Calculated properties

According to RPBE at r2SCAN's lattice, Al replacing Sc neighboring H in an interstitial position in cubic Sc2O3 (charge state +1, C1 symmetry) has a H–O bond length at the defect of 1.000 Å, a H···A distance (A = nearest acceptor faced by the defect H, here O) of 1.716 Å and an average Al–O bond length over 2 bonds to the defect Al of 1.922 Å.